Computed values

HSE06 hybrid DFT run on wurtzite GaN (P6_3mc, hexagonal), B-Al pair (BGa–AlGa), charge +1, spin 1/2, about Cs symmetry, nucleus: N with 1 Al at 1.89 Å and 2 Ga at 1.94 Å, with the most spin finished: nitrogen-14 hyperfine interaction tensor eigenvalue closest to zero = -8.23 MHz, nitrogen-14 hyperfine interaction tensor eigenvalue with the middle absolute value = -8.74 MHz, largest-magnitude principal value of the ¹⁴N hyperfine tensor = 103 MHz, core polarisation term of the ¹⁴N isotropic HFCC = -37.6 MHz
harmonic transition-state theory on RPBE//rev-vdW-DF2 run on the reaction HBr* → Br* + H* on Al-terminated Al3Ti(110) precovered with 8.6 Br per nm², 1.4 nm² cell (remark: the surface itself rearranges; the layer rearranges into a lower form than its reference; the layer has a lower arrangement that the search missed; counts from the reactant's rearranged layer; may include a further rebuilding of the surface) finished: log10 of the forward rate constant in s⁻¹ at 200 °C = -4.3, log10 of the forward rate constant in s⁻¹ at 300 °C = -1.6, log10 of the forward rate constant in s⁻¹ at 400 °C = 0.3
HSE06 (relaxed in HSE06) run on a-InGaZnO (In:Ga:Zn = 4:2:3) with one O atom replaced by F, mean across sites (remark: a learned potential made the glass; not checked against measurements; some of the neutral vacancies are shallow in r2SCAN, and may ionise in a larger cell) finished: Fermi level, counted upwards from the conduction band minimum, at which the ion takes two electrons and parts into a neutral O vacancy and a distant ion (charge +1) = 0.62 eV
r2SCAN+rVV10 run on Ru(0001), with a quarter layer of O in hcp hollows (2×2), band of the bend of CH bonded to two C and two Ru (one mode per cell) at the reacting site after the step RuCp2 → C10H9Ru* + H* (RuCp2 dissociates at a C-H bond of a ring), 1.0 nm² cell (remark: such values missed their lab check in r2SCAN+rVV10; the product may have lower forms) finished: harmonic wavenumber = 741 cm⁻¹
r2SCAN with HSE06 band edges run on InAl3P4 (P-43m, cubic), La substitutional on Al (LaAl), ordered alloy, under the most favorable growth conditions for the defect, Δμ_La = -3.45 eV and Δμ_Al = -1.32 eV relative to the elemental phases (remark: not converged with the cell's size; not checked against measurements) finished: formation energy (charge +1, Fermi level at VBM) = 2.15 eV, formation energy (charge 0, Fermi level at VBM) = 2.37 eV, defect formation energy E^f for a mid-gap Fermi level = 2.37 eV
r2SCAN meta-GGA run on wurtzite-structure AlN with 6.25% cation-site occupancy by silicon and 2.08% charge-compensating metal-site vacancies, (0001)-oriented film at 0% epitaxial strain, biaxial, one Al44Si3N48 special quasirandom structure, uniform switching through the hexagonal layered (h-BN-type) phase (remark: the same calculation in r2SCAN+rVV10 missed its lab check; real films switch at far lower fields) finished: homogeneous-switching coercive field from the path's steepest slope, forward = 37.6 MV/cm, intrinsic Ec from the steepest slope of the path (backward) = 37.6 MV/cm
HSE06 hybrid DFT run on C_i near the SiO2/4H-SiC(0001) and (000-1) interfaces (structure model 3), 4H-SiC(0001) Si-face/SiO2 interface 1, site 1.5 Å on the 4H-SiC side, 2 C and 1 Si bonds at charge +2 vs. 1 C and 3 Si bonds at charge -2 (remark: one site in one model; this method missed its lab check) finished: isotropic C-13 hyperfine coupling of the atom with the largest spin density, charge state 0 = 33.6 MHz
rev-vdW-DF2 run on decomposition SiBrN(CH3)2* → N(CH3)2* + SiBr* on MoSi2(110) (tetragonal, Mo/Si-terminated) (remark: this method missed its lab check) finished: activation energy from the adsorbed reactant = 0.87 eV
transition-state theory on HSE06-D3(BJ)//r2SCAN+rVV10 with a ωB97M-V cluster correction run on SiO2 (amorphous, OH coverage 4.1 nm⁻²), reaction O-H* + O-GeBr3* → (O)2GeBr2* + HBr (later ligand exchange; following O-H* + GeBr4 → O-GeBr3* + HBr; the grafted Ge is bonded to one O of the surface), simulation box cross-sectional area: 1.45 nm2 (remark: r2SCAN+rVV10 missed its lab check on barriers; one patch of a glass that a learned potential made) finished: log_10 of the elementary rate constant k in s⁻¹ for passage over the barrier at T = 100 °C = -5.3, log_10 of the elementary rate constant k in s⁻¹ for passage over the barrier at T = 200 °C = -1.7, log_10 of the elementary rate constant k in s⁻¹ for passage over the barrier at T = 300 °C = 0.7, log_10 of the elementary rate constant k in s⁻¹ for passage over the barrier at T = 400 °C = 2.3
harmonic transition-state theory on optB88-vdW//rev-vdW-DF2 run on the reaction TaHCp2* → TaH(Cp)* + (Cp)* on N-terminated ε-TaN(10-11) (remark: the same calculation in rev-vdW-DF2 missed its lab check on barriers) finished: log10 of the reverse rate coefficient in s⁻¹ per surface site at 300 °C, for unit coverages of the reacting species = 2.5
binary-encounter-Bethe (BEB) theory on G0W0 levels//ωB97X-D3(BJ) run on gaseous Ni(CO)2(NMe3), name: dicarbonyl(trimethylamine)nickel (remark: not checked against measurements) finished: maximum of the total ionization cross section σ_ion(E) for electron collisions = 22.4 Å², electron energy at the peak of the ionisation cross section = 89 eV
rev-vdW-DF2//r2SCAN+rVV10 run on β-Si3N4(0001) with 6.0 NH2 and 6.0 NH per nm², etch step (*N)2(*NH)Si(OH) + HCl(g) → (*N)2(*NH)SiCl + H2O(g) (HCl replacing OH), 1.50 nm² cell (remark: not checked against measurements; a proton is already shared or passed in the adsorbed state) finished: reactant adsorption energy (negative if bound) = -0.91 eV
r2SCAN meta-GGA run on Zn2SnO4 (P4122) with Sb replacing 6.25% of the Zn atoms, i.e. 1.5×10²¹ Sb atoms per cm³, uncharged dopants in a regular array, each next to 4 oxygen atoms, r2SCAN lattice as before doping, point symmetry 2 at the dopant, SOC ignored (remark: not checked against measurements) finished: folding-corrected band slope dE/dk at the Fermi surface relative to the undoped band's = 0.87, spectral weight of the unfolded band at the Fermi surface = 79 %, Sb character of the band at the Fermi surface = 6.0 %, site-projected band weight at the Fermi surface (replaced atom, before doping) = 1.9 %
r2SCAN+rVV10 with HSE06 band edges run on InSb-I, Be substitutional on In (BeIn), under the most favourable growth conditions for the dopant, Δμ_Be = 0 eV and Δμ_In = -0.41 eV relative to the elemental phases (remark: an unsure finite-size correction; not checked against measurements) finished: formation energy (charge -1, Fermi level at VBM) = 0.72 eV, defect formation energy E^f for a mid-gap Fermi level = 0.54 eV
r2SCAN+rVV10 run on ScF3 (100) facet at its site of sixfold coordination, top Sc atom (originally bonded to 6 F) carrying 3 Me2amd (the surface has 3 F fewer; Me2amd = N,N'-dimethylacetamidinate), periodic surface cell, 1.62 nm² in area (remark: a state may be metastable) finished: Bader charge on Sc = 2.10 e, total Bader charge of the ligands = -1.69 e, outward displacement of the Sc atom = 1.15 Å, length of the shortest bond between Sc and a surface atom = 2.04 Å, CN of Sc to the surface (remaining bonds, excluding ligands) = 3
DFT-LDA run on polar orthorhombic (Pca21) HfO2 with Al on 12.5% of the cation sites and compensating vacancies on 3.12% of the O sites, (111) film at -2% biaxial strain, one quasi-random Hf28Al4O62 cell, uniform polarization reversal with oxygen crossing the cation planes, through Pbcm (remark: not checked against measurements; a more distorted form of the stress-free polar phase is lower) finished: ferroelectric switching barrier = 131.7 meV per formula unit, energy of the switched state relative to the initial state, with the dopant sites unchanged = -2.8 meV per formula unit, c-axis spontaneous polarization, half the polarization change on switching = 80.7 μC/cm2